Relaxed structures from a DFT study of interstitial H near the interface of pseudomorphic Al0.5Ga0.5N on GaN(0001)

They can include metastable forms and reference structures, such as a clean host or a free molecule. Learned potentials proposed many of the starting structures, and made any amorphous part.

A periodic cell (Al40Ga120HN160, net moment 1 μB), relaxed in HSE06:
321
Lattice="12.7344 0 0 0 11.0283 0 0 0 25.6158" pbc="T T T"
N 0.009 1.845 0.729
N 3.188 1.843 0.688
N 6.378 1.845 0.735
N 9.557 1.842 0.687
N 1.597 4.601 0.68
N 4.785 4.598 0.739
N 7.965 4.598 0.69
N 11.152 4.601 0.728
N 0.008 7.355 0.681
N 3.194 7.359 0.728
N 6.378 7.359 0.699
N 9.564 7.358 0.733
N 1.599 10.117 0.737
N 4.785 10.117 0.698
N 7.971 10.116 0.735
N 11.15 10.112 0.686
Ga 4.777 0.925 1.344
Ga 11.145 0.92 1.338
Ga 0.013 3.685 1.349
Ga 3.183 3.679 1.341
Ga 9.554 3.677 1.34
Ga 1.596 6.436 1.337
Ga 7.965 6.434 1.344
Ga 0.002 9.19 1.34
Ga 6.373 9.195 1.347
Ga 1.602 0.929 1.355
Ga 7.972 0.927 1.355
Ga 6.38 3.684 1.358
Ga 4.788 6.441 1.352
Ga 11.158 6.44 1.351
Ga 3.196 9.198 1.352
Ga 9.565 9.198 1.354
N 1.597 0.924 3.309
N 4.777 0.923 3.303
N 7.965 0.923 3.309
N 11.145 0.92 3.298
N 0.006 3.68 3.305
N 3.184 3.678 3.3
N 6.373 3.68 3.311
N 9.553 3.678 3.3
N 1.594 6.435 3.297
N 4.781 6.437 3.308
N 7.962 6.434 3.303
N 11.149 6.437 3.306
N 0.002 9.191 3.299
N 3.189 9.194 3.308
N 6.37 9.193 3.305
N 9.557 9.194 3.309
Ga 0.002 1.841 3.934
Ga 3.187 1.842 3.94
Ga 6.37 1.84 3.937
Ga 9.556 1.841 3.938
Ga 1.596 4.599 3.938
Ga 4.777 4.598 3.935
Ga 7.964 4.598 3.94
Ga 11.146 4.597 3.934
Ga 0.005 7.355 3.938
Ga 3.186 7.354 3.934
Ga 6.372 7.355 3.939
Ga 9.555 7.354 3.935
Ga 1.594 10.111 3.934
Ga 4.779 10.113 3.939
Ga 7.963 10.112 3.937
Ga 11.148 10.112 3.938
N -0.001 1.838 5.892
N 3.184 1.839 5.896
N 6.366 1.838 5.895
N 9.55 1.838 5.894
N 1.591 4.596 5.895
N 4.774 4.595 5.894
N 7.959 4.596 5.896
N 11.142 4.595 5.892
N 0 7.352 5.895
N 3.183 7.352 5.893
N 6.367 7.353 5.896
N 9.55 7.352 5.894
N 1.591 10.109 5.893
N 4.775 10.11 5.896
N 7.958 10.11 5.895
N 11.143 10.11 5.895
Ga 1.59 0.918 6.526
Ga 4.775 0.919 6.528
Ga 7.958 0.919 6.528
Ga 11.142 0.919 6.526
Ga -0.001 3.676 6.526
Ga 3.183 3.677 6.528
Ga 6.365 3.676 6.528
Ga 9.55 3.676 6.526
Ga 1.591 6.434 6.527
Ga 4.774 6.433 6.527
Ga 7.958 6.434 6.527
Ga 11.141 6.433 6.526
Ga 0 9.19 6.526
Ga 3.182 9.19 6.527
Ga 6.366 9.191 6.528
Ga 9.55 9.19 6.526
N 1.587 0.916 8.484
N 4.771 0.916 8.485
N 7.953 0.917 8.486
N 11.137 0.917 8.482
N 3.179 3.674 8.485
N 6.361 3.674 8.486
N 9.545 3.674 8.482
N 12.729 3.673 8.485
N 1.587 6.431 8.484
N 4.769 6.431 8.486
N 7.953 6.431 8.483
N 11.137 6.431 8.485
N 3.179 9.187 8.486
N 6.362 9.188 8.485
N 9.545 9.188 8.485
N 12.73 9.188 8.483
Ga 3.18 1.835 9.115
Ga 6.361 1.836 9.12
Ga 9.546 1.836 9.116
Ga 12.728 1.833 9.116
Ga 1.588 4.593 9.116
Ga 4.769 4.593 9.12
Ga 7.954 4.593 9.116
Ga 11.135 4.591 9.115
Ga 3.177 7.349 9.12
Ga 9.543 7.35 9.116
Ga 6.362 7.351 9.117
Ga 12.73 7.35 9.115
Ga 1.587 10.106 9.118
Ga 4.771 10.107 9.118
Ga 7.952 10.107 9.119
Ga 11.138 10.108 9.114
N 3.178 1.833 11.071
N 6.356 1.833 11.08
N 9.544 1.835 11.072
N 12.724 1.828 11.075
N 1.585 4.59 11.073
N 4.765 4.591 11.079
N 7.951 4.592 11.073
N 11.128 4.587 11.072
N 3.171 7.346 11.08
N 6.358 7.349 11.074
N 9.535 7.347 11.074
N 12.726 7.349 11.072
N 1.584 10.102 11.077
N 4.768 10.105 11.075
N 7.947 10.105 11.077
N 11.135 10.106 11.069
Ga 1.586 0.914 11.704
Ga 4.765 0.913 11.717
Ga 7.951 0.916 11.705
Ga 11.13 0.912 11.713
Ga 3.175 3.667 11.711
Ga 6.359 3.674 11.707
Ga 9.537 3.67 11.715
Ga 12.723 3.668 11.695
Ga 1.58 6.426 11.714
Ga 4.766 6.431 11.709
Ga 7.945 6.427 11.714
Ga 11.13 6.427 11.695
Ga 3.177 9.185 11.709
Ga 6.357 9.185 11.716
Ga 9.543 9.187 11.702
Ga 12.723 9.188 11.709
N 0.009 3.678 13.645
N 11.15 6.44 13.644
N 1.614 0.927 13.659
N 4.736 0.895 13.684
N 7.978 0.933 13.659
N 11.098 0.894 13.679
N 3.148 3.647 13.675
N 6.384 3.691 13.662
N 9.505 3.653 13.682
N 1.544 6.405 13.684
N 4.789 6.447 13.666
N 7.911 6.41 13.68
N 3.204 9.198 13.666
N 6.328 9.169 13.681
N 9.569 9.203 13.655
N 12.693 9.173 13.672
Al 1.575 4.568 14.238
Al 12.703 7.35 14.237
Al 3.173 1.828 14.265
Ga 6.359 1.837 14.279
Al 9.538 1.832 14.263
Ga 12.724 1.825 14.272
Ga 4.764 4.593 14.282
Al 7.944 4.59 14.265
Ga 11.131 4.589 14.271
Ga 3.169 7.345 14.29
Al 6.352 7.349 14.265
Ga 9.535 7.349 14.27
Ga 1.584 10.102 14.28
Al 4.767 10.102 14.266
Ga 7.951 10.107 14.278
Al 11.129 10.102 14.26
N 1.536 4.525 16.119
N 12.649 7.336 16.118
N 0.015 1.828 16.228
N 3.142 1.808 16.164
N 9.509 1.814 16.159
N 6.388 1.857 16.237
N 4.787 4.613 16.244
N 7.912 4.575 16.162
N 11.155 4.601 16.231
N 6.317 7.337 16.159
N 9.553 7.367 16.224
N 1.613 10.111 16.241
N 4.739 10.085 16.16
N 7.979 10.126 16.237
N 11.098 10.08 16.156
N 3.171 7.348 16.266
Ga 1.503 6.38 16.708
Al 1.588 0.908 16.805
Ga 4.761 0.912 16.805
Al 7.955 0.922 16.801
Ga 11.119 0.899 16.802
Al 12.714 3.647 16.792
Ga 3.157 3.664 16.797
Al 6.358 3.682 16.806
Ga 9.525 3.664 16.804
Al 4.769 6.438 16.815
Ga 7.932 6.427 16.803
Al 11.112 6.428 16.79
Al 3.187 9.19 16.813
Ga 6.353 9.185 16.81
Al 9.544 9.187 16.798
Ga 12.713 9.171 16.794
N 1.13 6.157 18.59
N 1.622 0.924 18.702
N 7.989 0.945 18.697
N 12.7 3.599 18.687
N 6.39 3.712 18.701
N 11.078 6.438 18.685
N 4.91 6.464 18.702
N 9.579 9.205 18.696
N 3.287 9.314 18.699
N 4.762 0.944 18.766
N 11.089 0.869 18.762
N 9.497 3.645 18.764
N 3.132 3.663 18.761
N 7.933 6.412 18.763
N 6.353 9.187 18.776
N 12.702 9.151 18.759
H 1.988 6.656 18.97
Al 3.177 1.835 19.333
Al 9.541 1.829 19.335
Ga 12.717 1.786 19.34
Ga 6.386 1.87 19.34
Al 1.502 4.473 19.322
Ga 4.771 4.62 19.345
Al 7.947 4.596 19.337
Ga 11.126 4.583 19.325
Al 12.6 7.332 19.322
Al 6.421 7.363 19.35
Ga 9.525 7.359 19.343
Ga 1.614 10.095 19.344
Ga 7.98 10.128 19.341
Al 11.132 10.091 19.333
Al 4.819 10.175 19.349
Ga 3.469 7.531 19.458
N 3.155 1.827 21.229
N 9.524 1.82 21.23
N 1.558 4.58 21.212
N 7.932 4.583 21.233
N 6.362 7.345 21.244
N 12.71 7.33 21.211
N 4.766 10.117 21.243
N 11.119 10.086 21.228
N 0.034 1.851 21.302
N 6.411 1.871 21.303
N 4.813 4.627 21.308
N 11.176 4.614 21.291
N 9.592 7.376 21.306
N 1.638 10.128 21.306
N 8.005 10.137 21.304
N 3.294 7.419 21.405
Ga 1.616 6.445 21.838
Al 1.604 0.927 21.87
Ga 4.779 0.938 21.878
Al 7.973 0.93 21.874
Ga 11.137 0.911 21.871
Al 0.005 3.681 21.867
Ga 3.178 3.682 21.864
Al 6.381 3.69 21.874
Ga 9.546 3.672 21.866
Al 4.829 6.441 21.916
Ga 7.97 6.431 21.883
Al 11.158 6.434 21.869
Ga 0.004 9.184 21.864
Al 3.217 9.237 21.916
Ga 6.375 9.198 21.882
Al 9.567 9.198 21.875
N 1.635 0.948 23.766
N 4.753 0.914 23.835
N 8.004 0.946 23.768
N 11.117 0.903 23.829
N 0.044 3.703 23.761
N 3.158 3.665 23.825
N 6.413 3.704 23.769
N 9.526 3.661 23.827
N 1.575 6.423 23.808
N 7.941 6.419 23.838
N 4.839 6.454 23.799
N 11.191 6.458 23.763
N 3.232 9.238 23.799
N 6.345 9.179 23.839
N 9.597 9.216 23.769
N 12.712 9.175 23.824
Ga 0.013 1.848 24.392
Al 3.187 1.846 24.405
Al 9.557 1.841 24.404
Ga 6.385 1.851 24.399
Al 1.598 4.604 24.395
Ga 4.792 4.598 24.406
Al 7.966 4.598 24.408
Ga 11.157 4.603 24.393
Al 0.013 7.354 24.396
Ga 3.205 7.366 24.388
Al 6.384 7.359 24.421
Ga 9.572 7.361 24.398
Ga 1.602 10.125 24.404
Al 4.789 10.124 24.42
Ga 7.978 10.12 24.4
Al 11.15 10.111 24.404

A periodic cell (Al40Ga120HN160, charge -1), relaxed in HSE06:
321
Lattice="12.7344 0 0 0 11.0283 0 0 0 25.6158" pbc="T T T"
N 0.003 1.84 0.734
N 3.184 1.837 0.687
N 6.372 1.84 0.734
N 9.551 1.839 0.686
N 1.591 4.596 0.684
N 4.781 4.598 0.729
N 7.961 4.598 0.689
N 11.145 4.6 0.734
N 3.188 7.357 0.729
N 6.369 7.354 0.687
N 9.555 7.356 0.729
N 12.732 7.355 0.687
N 1.594 10.114 0.733
N 4.778 10.112 0.689
N 7.964 10.113 0.73
N 11.142 10.11 0.685
Ga 1.599 0.924 1.348
Ga 4.773 0.919 1.335
Ga 7.967 0.923 1.347
Ga 11.139 0.918 1.334
Ga 0.007 3.682 1.345
Ga 3.181 3.676 1.328
Ga 6.374 3.682 1.345
Ga 9.548 3.675 1.335
Ga 1.589 6.433 1.328
Ga 4.782 6.438 1.342
Ga 7.957 6.434 1.334
Ga 11.149 6.439 1.347
Ga 3.19 9.196 1.344
Ga 6.365 9.19 1.333
Ga 9.558 9.195 1.346
Ga 12.731 9.19 1.333
N 1.596 0.923 3.307
N 4.776 0.921 3.298
N 7.963 0.922 3.306
N 11.142 0.92 3.297
N 0.003 3.68 3.305
N 3.184 3.678 3.295
N 6.372 3.68 3.305
N 9.551 3.677 3.299
N 1.592 6.435 3.295
N 4.779 6.437 3.303
N 7.959 6.435 3.298
N 11.146 6.437 3.306
N -0.001 9.192 3.297
N 3.187 9.194 3.304
N 6.368 9.192 3.297
N 9.555 9.194 3.305
Ga 0.001 1.84 3.929
Ga 3.187 1.842 3.932
Ga 6.369 1.84 3.929
Ga 9.554 1.841 3.934
Ga 1.595 4.598 3.93
Ga 4.776 4.597 3.927
Ga 7.962 4.598 3.933
Ga 11.144 4.597 3.929
Ga 0.003 7.355 3.932
Ga 3.185 7.354 3.926
Ga 6.37 7.355 3.932
Ga 9.552 7.354 3.93
Ga 1.593 10.111 3.929
Ga 4.778 10.112 3.932
Ga 7.96 10.111 3.93
Ga 11.145 10.112 3.933
N 0.001 1.84 5.89
N 3.186 1.841 5.891
N 6.369 1.84 5.89
N 9.553 1.841 5.892
N 1.594 4.598 5.89
N 4.777 4.597 5.888
N 7.962 4.598 5.891
N 11.144 4.597 5.89
N 0.002 7.355 5.891
N 3.185 7.354 5.888
N 6.37 7.355 5.891
N 9.552 7.355 5.89
N 1.593 10.111 5.889
N 4.778 10.112 5.891
N 7.961 10.112 5.89
N 11.145 10.112 5.892
Ga 1.593 0.921 6.523
Ga 4.778 0.922 6.523
Ga 7.961 0.921 6.524
Ga 11.145 0.922 6.524
Ga 0.002 3.678 6.523
Ga 3.186 3.679 6.523
Ga 6.369 3.678 6.523
Ga 9.553 3.679 6.524
Ga 1.594 6.436 6.522
Ga 4.777 6.435 6.522
Ga 7.961 6.436 6.524
Ga 11.144 6.435 6.523
Ga 0.002 9.193 6.523
Ga 3.185 9.192 6.522
Ga 6.37 9.193 6.523
Ga 9.552 9.193 6.524
N 1.593 0.921 8.481
N 4.778 0.922 8.479
N 7.961 0.922 8.483
N 11.144 0.922 8.481
N 0.001 3.678 8.481
N 3.185 3.678 8.479
N 6.369 3.678 8.481
N 9.553 3.678 8.48
N 1.593 6.436 8.478
N 4.777 6.435 8.481
N 7.961 6.435 8.48
N 11.143 6.435 8.482
N 0.001 9.193 8.479
N 3.185 9.192 8.48
N 6.37 9.193 8.479
N 9.552 9.193 8.483
Ga 0 1.84 9.118
Ga 3.186 1.84 9.115
Ga 6.368 1.84 9.118
Ga 9.554 1.841 9.118
Ga 1.594 4.598 9.114
Ga 4.776 4.596 9.117
Ga 7.962 4.598 9.116
Ga 11.143 4.596 9.118
Ga 0.002 7.355 9.115
Ga 3.184 7.354 9.116
Ga 6.37 7.355 9.115
Ga 9.551 7.354 9.118
Ga 1.592 10.111 9.116
Ga 4.778 10.112 9.113
Ga 7.96 10.112 9.119
Ga 11.145 10.113 9.117
N 3.188 1.839 11.068
N 6.368 1.838 11.074
N 9.555 1.843 11.073
N 12.733 1.839 11.074
N 1.595 4.598 11.067
N 4.776 4.595 11.072
N 7.964 4.598 11.069
N 11.141 4.595 11.074
N 0.002 7.356 11.068
N 3.183 7.353 11.071
N 6.373 7.356 11.068
N 9.55 7.355 11.074
N 1.591 10.11 11.071
N 4.78 10.112 11.066
N 7.959 10.112 11.076
N 11.145 10.115 11.07
Ga 1.593 0.921 11.706
Ga 4.777 0.918 11.716
Ga 7.963 0.924 11.711
Ga 11.142 0.922 11.722
Ga 0.003 3.679 11.706
Ga 3.183 3.676 11.714
Ga 6.372 3.679 11.706
Ga 9.551 3.678 11.723
Ga 1.591 6.434 11.713
Ga 4.779 6.436 11.702
Ga 7.96 6.433 11.716
Ga 11.144 6.435 11.705
Ga -0.001 9.193 11.716
Ga 3.187 9.194 11.704
Ga 6.367 9.193 11.716
Ga 9.554 9.194 11.709
N 4.81 6.454 13.648
N 1.62 0.935 13.653
N 4.751 0.9 13.677
N 7.992 0.942 13.661
N 11.115 0.908 13.685
N 0.031 3.695 13.653
N 3.156 3.656 13.673
N 6.403 3.695 13.654
N 9.524 3.663 13.686
N 1.561 6.419 13.672
N 7.934 6.416 13.676
N 11.171 6.451 13.652
N 3.216 9.212 13.65
N 6.34 9.178 13.676
N 9.583 9.212 13.659
N 12.704 9.18 13.675
Ga 0.008 1.846 14.29
Al 3.184 1.831 14.258
Ga 6.37 1.844 14.289
Al 9.552 1.843 14.274
Al 1.593 4.596 14.261
Ga 4.781 4.598 14.276
Al 7.959 4.596 14.274
Ga 11.151 4.599 14.29
Ga 3.188 7.356 14.275
Al 6.372 7.356 14.256
Ga 9.555 7.357 14.284
Al 12.729 7.357 14.256
Ga 1.598 10.11 14.286
Al 4.775 10.107 14.271
Ga 7.963 10.116 14.286
Al 11.143 10.114 14.271
N 3.153 1.796 16.138
N 1.566 4.579 16.143
N 6.351 7.343 16.138
N 12.685 7.346 16.137
N 9.521 1.827 16.166
N 0.037 1.863 16.245
N 6.394 1.86 16.242
N 4.806 4.614 16.218
N 7.926 4.579 16.168
N 11.181 4.615 16.245
N 3.215 7.367 16.217
N 9.58 7.376 16.236
N 1.624 10.118 16.238
N 4.744 10.082 16.163
N 7.99 10.135 16.239
N 11.11 10.102 16.163
Al 1.603 0.915 16.809
Ga 4.765 0.907 16.814
Al 7.965 0.932 16.812
Ga 11.139 0.925 16.818
Al 0.03 3.694 16.833
Ga 3.178 3.652 16.787
Al 6.362 3.689 16.828
Ga 9.546 3.68 16.82
Ga 1.57 6.438 16.786
Al 4.795 6.444 16.785
Ga 7.949 6.433 16.812
Al 11.149 6.443 16.806
Al 3.192 9.176 16.826
Ga 6.361 9.184 16.812
Al 9.558 9.202 16.808
Ga 12.724 9.186 16.811
N 4.878 6.491 18.64
N 1.623 0.913 18.701
N 7.996 0.953 18.704
N 3.16 3.558 18.699
N 0.083 3.725 18.722
N 6.381 3.712 18.715
N 1.479 6.469 18.698
N 11.16 6.461 18.698
N 3.22 9.176 18.714
N 9.586 9.222 18.701
N 4.754 0.875 18.77
N 11.117 0.92 18.774
N 9.527 3.669 18.775
N 7.94 6.421 18.769
N 6.352 9.181 18.769
N 12.688 9.188 18.767
Al 3.181 1.804 19.325
Al 9.549 1.848 19.34
Ga 0.032 1.87 19.338
Ga 6.364 1.862 19.337
Al 7.941 4.595 19.338
Ga 11.183 4.605 19.338
Al 6.375 7.356 19.328
Ga 9.558 7.363 19.339
Al 12.708 7.364 19.325
Ga 1.61 10.089 19.338
Al 4.765 10.082 19.339
Ga 7.968 10.128 19.338
Al 11.137 10.124 19.338
Al 1.726 4.671 19.383
Ga 4.681 4.653 19.37
Ga 3.187 7.238 19.37
H 3.167 5.504 19.977
N 3.151 1.819 21.229
N 9.518 1.82 21.235
N 7.932 4.577 21.236
N 6.332 7.333 21.23
N 12.7 7.335 21.229
N 4.745 10.097 21.238
N 11.107 10.091 21.233
N 0.026 1.854 21.307
N 6.406 1.852 21.305
N 1.522 4.556 21.292
N 11.169 4.616 21.307
N 9.582 7.373 21.305
N 1.619 10.135 21.307
N 7.992 10.128 21.304
N 4.843 4.593 21.355
N 3.215 7.413 21.356
Al 1.597 0.929 21.865
Ga 4.769 0.921 21.862
Al 7.967 0.921 21.867
Ga 11.135 0.914 21.864
Ga 3.177 3.682 21.868
Al 6.389 3.672 21.879
Ga 9.544 3.676 21.864
Al 12.725 3.673 21.881
Ga 1.593 6.425 21.868
Al 4.773 6.433 21.872
Ga 7.947 6.429 21.864
Al 11.152 6.438 21.866
Al 3.189 9.213 21.88
Ga 6.356 9.184 21.864
Al 9.557 9.194 21.867
Ga 12.729 9.185 21.863
N 1.627 0.945 23.768
N 4.746 0.904 23.831
N 7.998 0.939 23.767
N 11.109 0.899 23.83
N 0.025 3.693 23.783
N 3.152 3.656 23.839
N 6.416 3.692 23.781
N 9.519 3.658 23.831
N 1.557 6.418 23.839
N 7.927 6.415 23.83
N 4.815 6.457 23.776
N 11.179 6.456 23.768
N 3.22 9.227 23.782
N 6.336 9.173 23.83
N 9.588 9.212 23.767
N 12.701 9.174 23.83
Ga 0.005 1.841 24.393
Al 3.183 1.84 24.399
Ga 6.377 1.841 24.392
Al 9.55 1.838 24.398
Al 1.587 4.594 24.393
Ga 4.786 4.598 24.382
Al 7.961 4.595 24.402
Ga 11.147 4.601 24.393
Al -0.001 7.353 24.399
Ga 3.19 7.363 24.382
Al 6.365 7.352 24.399
Ga 9.558 7.357 24.387
Ga 1.597 10.119 24.391
Al 4.776 10.114 24.401
Ga 7.966 10.113 24.388
Al 11.141 10.108 24.397

A periodic cell (Al40Ga120HN160, charge -1), relaxed in HSE06:
321
Lattice="12.7344 0 0 0 11.0283 0 0 0 25.6158" pbc="T T T"
N -0.001 1.842 0.728
N 3.178 1.837 0.687
N 6.367 1.84 0.731
N 9.547 1.837 0.688
N 1.585 4.598 0.687
N 4.773 4.598 0.729
N 7.955 4.596 0.684
N 11.144 4.6 0.732
N 3.181 7.357 0.73
N 6.362 7.355 0.684
N 9.552 7.357 0.73
N 12.73 7.354 0.683
N 1.59 10.113 0.728
N 4.768 10.112 0.688
N 7.961 10.114 0.732
N 11.139 10.11 0.683
Ga 1.593 0.924 1.345
Ga 4.767 0.919 1.333
Ga 7.961 0.924 1.347
Ga 11.136 0.918 1.332
Ga 0.002 3.681 1.347
Ga 3.175 3.676 1.33
Ga 6.369 3.682 1.342
Ga 9.544 3.676 1.329
Ga 1.584 6.434 1.332
Ga 4.778 6.438 1.341
Ga 7.951 6.433 1.327
Ga 11.145 6.439 1.346
Ga 3.185 9.196 1.346
Ga 6.36 9.191 1.329
Ga 9.554 9.196 1.346
Ga 12.727 9.19 1.331
N 1.59 0.922 3.304
N 4.77 0.921 3.297
N 7.958 0.923 3.305
N 11.138 0.92 3.296
N -0.001 3.679 3.305
N 3.178 3.677 3.295
N 6.366 3.68 3.302
N 9.546 3.677 3.295
N 1.586 6.435 3.296
N 4.774 6.437 3.302
N 7.954 6.435 3.293
N 11.142 6.437 3.304
N 3.182 9.194 3.304
N 6.362 9.192 3.294
N 9.55 9.194 3.304
N 12.729 9.191 3.295
Ga 3.181 1.841 3.931
Ga 6.363 1.841 3.927
Ga 9.549 1.841 3.931
Ga 12.731 1.84 3.928
Ga 1.59 4.598 3.931
Ga 4.771 4.597 3.926
Ga 7.957 4.598 3.929
Ga 11.139 4.597 3.927
Ga 3.18 7.354 3.927
Ga 6.365 7.355 3.928
Ga 9.547 7.354 3.927
Ga 12.732 7.356 3.932
Ga 1.588 10.111 3.928
Ga 4.774 10.112 3.93
Ga 7.955 10.111 3.927
Ga 11.141 10.112 3.932
N 3.18 1.841 5.89
N 6.364 1.84 5.888
N 9.549 1.841 5.889
N 12.731 1.84 5.888
N 1.589 4.598 5.89
N 4.772 4.597 5.887
N 7.956 4.598 5.888
N 11.139 4.597 5.888
N 3.18 7.354 5.887
N 6.364 7.355 5.888
N 9.547 7.354 5.887
N 12.732 7.355 5.89
N 1.588 10.112 5.888
N 4.772 10.112 5.889
N 7.956 10.111 5.888
N 11.14 10.112 5.89
Ga 1.588 0.921 6.522
Ga 4.772 0.922 6.521
Ga 7.955 0.921 6.521
Ga 11.14 0.922 6.522
Ga 3.181 3.679 6.521
Ga 6.364 3.678 6.521
Ga 9.548 3.679 6.521
Ga 12.731 3.678 6.521
Ga 1.589 6.436 6.522
Ga 4.772 6.435 6.52
Ga 7.956 6.436 6.52
Ga 11.139 6.435 6.521
Ga 3.18 9.192 6.521
Ga 6.364 9.193 6.52
Ga 9.547 9.192 6.521
Ga 12.732 9.193 6.523
N 1.587 0.921 8.48
N 4.772 0.922 8.477
N 7.955 0.921 8.479
N 11.14 0.922 8.478
N 3.18 3.678 8.477
N 6.363 3.678 8.479
N 9.548 3.678 8.477
N 12.73 3.678 8.48
N 1.588 6.435 8.477
N 4.771 6.435 8.479
N 7.956 6.436 8.476
N 11.139 6.435 8.479
N 3.179 9.193 8.479
N 6.364 9.193 8.476
N 9.548 9.193 8.479
N 12.731 9.193 8.478
Ga 3.181 1.841 9.113
Ga 6.363 1.839 9.115
Ga 9.549 1.841 9.113
Ga 12.73 1.84 9.118
Ga 1.589 4.597 9.113
Ga 4.77 4.596 9.114
Ga 7.957 4.598 9.111
Ga 11.138 4.596 9.115
Ga 3.179 7.354 9.115
Ga 6.365 7.355 9.111
Ga 9.547 7.354 9.115
Ga 12.732 7.356 9.113
Ga 1.587 10.112 9.117
Ga 4.773 10.112 9.111
Ga 7.954 10.111 9.114
Ga 11.14 10.113 9.114
N 3.181 1.841 11.066
N 6.361 1.836 11.072
N 9.55 1.841 11.066
N 12.728 1.84 11.075
N 1.589 4.598 11.066
N 4.768 4.595 11.07
N 7.958 4.598 11.064
N 11.137 4.595 11.071
N -0.001 7.357 11.066
N 3.176 7.354 11.071
N 6.366 7.356 11.063
N 9.547 7.354 11.071
N 1.585 10.112 11.073
N 4.774 10.112 11.063
N 7.953 10.11 11.069
N 11.142 10.115 11.067
Ga 1.59 0.923 11.707
Ga 4.768 0.918 11.715
Ga 7.959 0.921 11.704
Ga 11.136 0.922 11.719
Ga 3.176 3.676 11.715
Ga 6.365 3.678 11.7
Ga 9.546 3.676 11.714
Ga 12.732 3.68 11.708
Ga 1.585 6.433 11.713
Ga 4.773 6.436 11.699
Ga 7.954 6.434 11.711
Ga 11.142 6.435 11.702
Ga 3.182 9.195 11.702
Ga 6.361 9.192 11.712
Ga 9.549 9.196 11.702
Ga 12.728 9.192 11.716
N 6.394 3.692 13.647
N 4.801 6.454 13.646
N 11.174 6.45 13.649
N 3.21 9.214 13.65
N 9.579 9.216 13.649
N 1.618 0.942 13.658
N 4.738 0.9 13.675
N 7.99 0.935 13.652
N 11.109 0.908 13.682
N 0.026 3.698 13.659
N 3.147 3.659 13.675
N 9.518 3.66 13.674
N 1.555 6.415 13.673
N 7.929 6.419 13.669
N 6.333 9.176 13.671
N 12.701 9.177 13.679
Ga -0.001 1.845 14.285
Al 3.18 1.841 14.271
Ga 6.366 1.834 14.27
Al 9.544 1.842 14.273
Al 1.588 4.596 14.271
Ga 4.773 4.597 14.273
Al 7.954 4.596 14.258
Ga 11.138 4.598 14.287
Ga 3.178 7.359 14.268
Al 6.363 7.354 14.257
Ga 9.557 7.36 14.267
Al 12.73 7.354 14.265
Ga 1.592 10.115 14.282
Al 4.773 10.107 14.27
Ga 7.956 10.11 14.285
Al 11.138 10.114 14.267
N 7.919 4.579 16.14
N 6.332 7.33 16.139
N 3.151 1.823 16.163
N 6.393 1.836 16.212
N 9.51 1.826 16.166
N 0.025 1.862 16.238
N 1.558 4.578 16.163
N 4.801 4.612 16.215
N 11.161 4.614 16.24
N 12.701 7.34 16.156
N 3.195 7.379 16.21
N 9.597 7.383 16.207
N 1.617 10.135 16.235
N 4.743 10.082 16.162
N 7.982 10.118 16.236
N 11.11 10.102 16.159
Al 1.596 0.932 16.808
Ga 4.765 0.906 16.811
Al 7.959 0.915 16.807
Ga 11.126 0.925 16.814
Al 0 3.688 16.811
Ga 3.184 3.679 16.832
Al 6.368 3.663 16.78
Ga 9.516 3.684 16.838
Ga 1.58 6.432 16.808
Al 4.765 6.444 16.778
Ga 7.965 6.44 16.779
Al 11.148 6.442 16.801
Al 3.185 9.195 16.803
Ga 6.354 9.161 16.837
Al 9.558 9.198 16.802
Ga 12.722 9.191 16.809
N 6.39 3.611 18.637
N 4.733 6.488 18.636
N 7.992 0.916 18.699
N 1.621 0.95 18.7
N 0.025 3.706 18.702
N 8.018 6.47 18.691
N 11.193 6.458 18.693
N 3.202 9.219 18.696
N 9.598 9.229 18.693
N 4.735 0.876 18.767
N 11.105 0.92 18.77
N 3.165 3.668 18.78
N 9.472 3.683 18.788
N 1.547 6.419 18.765
N 6.332 9.12 18.788
N 12.7 9.182 18.767
Al 3.185 1.847 19.335
Ga 6.371 1.821 19.325
Ga 0.004 1.857 19.337
Al 9.523 1.855 19.337
Al 1.595 4.594 19.335
Ga 11.12 4.604 19.335
Ga 3.176 7.364 19.325
Ga 9.582 7.375 19.32
Al 12.729 7.353 19.335
Ga 1.599 10.126 19.335
Al 4.776 10.079 19.337
Ga 7.953 10.086 19.336
Al 11.135 10.123 19.335
Ga 4.874 4.654 19.363
Al 7.819 4.676 19.379
Al 6.366 7.194 19.379
H 6.39 5.529 19.975
N 3.14 1.815 21.232
N 9.52 1.816 21.235
N 1.548 4.578 21.232
N 12.698 7.336 21.231
N 4.735 10.097 21.235
N 11.108 10.092 21.231
N 0.028 1.859 21.303
N 6.395 1.859 21.299
N 7.96 4.556 21.292
N 11.177 4.617 21.302
N 3.212 7.372 21.298
N 6.331 7.379 21.291
N 9.582 7.374 21.296
N 1.619 10.128 21.301
N 7.992 10.136 21.304
N 4.767 4.594 21.35
Al 1.594 0.922 21.865
Ga 4.762 0.92 21.86
Al 7.963 0.929 21.863
Ga 11.13 0.915 21.862
Al 0.002 3.685 21.864
Ga 3.158 3.666 21.872
Al 6.369 3.688 21.874
Ga 9.555 3.666 21.876
Ga 1.583 6.429 21.861
Al 4.784 6.434 21.874
Ga 7.941 6.427 21.871
Al 11.143 6.439 21.863
Al 3.189 9.194 21.864
Ga 6.357 9.206 21.876
Al 9.552 9.195 21.863
Ga 12.722 9.186 21.861
N 1.623 0.94 23.765
N 4.737 0.904 23.828
N 7.994 0.945 23.766
N 11.108 0.9 23.828
N 0.033 3.699 23.766
N 3.136 3.653 23.842
N 6.399 3.696 23.777
N 9.526 3.654 23.845
N 1.555 6.416 23.828
N 7.927 6.419 23.84
N 4.805 6.457 23.777
N 11.176 6.456 23.765
N 3.216 9.214 23.766
N 6.332 9.187 23.845
N 9.585 9.214 23.765
N 12.698 9.172 23.826
Ga 0.003 1.844 24.386
Al 3.175 1.837 24.4
Ga 6.37 1.843 24.388
Al 9.548 1.837 24.401
Al 1.584 4.595 24.4
Ga 4.773 4.598 24.384
Al 7.957 4.594 24.393
Ga 11.148 4.601 24.391
Ga 3.186 7.358 24.388
Al 6.362 7.358 24.393
Ga 9.555 7.359 24.388
Al 12.729 7.352 24.395
Ga 1.594 10.114 24.386
Al 4.769 10.114 24.4
Ga 7.964 10.119 24.39
Al 11.137 10.109 24.395
